Sn3S5Se [R3, No. 146], 2D sheet, 3 monolayers by PBE (remark: doubtful) -> IP 6.64 eV
HfTi2N3 [I4/mmm, No. 139], neutral V_Ti center, cell size N_atoms = 30 by PBEsol -> average displacement of first-nearest-neighbor atoms away from the defect site 0.078 Å, largest host-atom relaxation distance 0.141 Å
ThSiO4(110) slab [I41/amd, No. 141], 7.6 Å thick film by r2SCAN+SOC -> IP 7.21 eV
Si2GeO6 [C2] by PW91 (remark: doubtful: it includes the strain energy of another functional's geometry) -> excess enthalpy over a mechanical mixture of P3121 GeO2 and P3121 SiO2 11.98 meV per atom